According to HSE03, cadmium incorporated on the indium sublattice (site 2 of 2) in In2GaP3 in P3m1 (1 of 8 replaced) has a calculated max. energy gap near EF of 1.162 eV and a calculated HOMO-LUMO energy gap ΔEHL of 0.000 eV.
At the HSE06 level, an isolated sheet of ZrSn3Se8 in P-3m1 (2L) shows a calculated minimum direct band gap of 0.929 eV.
According to PBEsol+D3(BJ), the (010) orthorhombic LiInSe2 surface (17.1 Å slab) has an electron affinity of 4.39 eV.
At the PBEsol+D3 level, KAgSb2S4 in C2 shows a calculated band gap of 0.56 eV.
According to PBEsol, tetragonal LiInO2 has a calculated minimum direct band gap of 2.645 eV.
According to HSEsol, the (11-20) Al2CS surface in R3m (10.4 Å slab) has a calculated minimum direct band gap of 1.700 eV.
At the PBEsol level, neutral antisite lithium on the mercury sublattice in LiHg2Bi in Fm-3m (supercell of 32 atoms) shows an electronic density of states near the Fermi level (within about 0.4 eV) of 0.339 states/eV per atom.
According to r2SCAN+D3(BJ)-ATM, a neutral Ga vacancy in ScCu2GaO4 in P-3m1 (32-atom cell) has a cell spin magnetic moment of 3 Bohr magnetons and a maximum local spin moment of 0.234 Bohr magnetons.